Task: estimate the rev-vdW-DF2 result for the V_Pd× defect in Pd2OCl2 (I4_1/amd) (supercell size: 30 atoms, reference: pure elements) (remark: doubtful: it includes the strain energy of another functional's geometry).
Answer: formation energy 1.72 eV

Task: estimate the r2SCAN result for the V_N× defect (next to 1 Cr, 4 Nb and 1 Ti) in Cr2Ti2NbN5 (I4mm) (50-atom host supercell) (remark: not the ground state).
Answer: density of states within about 0.4 eV of the Fermi level 0.334 states/eV per atom, spin polarisation near the Fermi level -3.38 % and largest spin moment on one atom 2.544 μB

Task: estimate the r2SCAN result for Mg3Pd4Al2 (P-3m1).
Answer: lattice constant a 4.370 Å and lattice constant c 8.375 Å

Q: What does HISS give for the (001) surface plane of FeCo4Ni8 (C2/m) (film thickness 10.1 Å)?
A: The work function is 3.96 eV.

Q: What does HISS give for ScTa4Fe5 (P4/mmm)?
A: The magnetic moment is 0.30 μB per atom.

Q: What does LDA give for the (110) surface plane of Ir3PtAl4 (P4/mmm) (film thickness 10.3 Å)?
A: The calculated band gap is 0.00 eV.

Task: estimate the SCAN+rVV10 result for the Cl_B defect in YB (R-3m) (1 in every 14 substituted) (remark: doubtful: it includes the strain energy of another functional's geometry).
Answer: substitution energy 0.61 eV

Task: estimate the HSE06 result for the (001) surface of ScPtAg (P4/nmm) (8.7 Å film).
Answer: calculated band gap 0.00 eV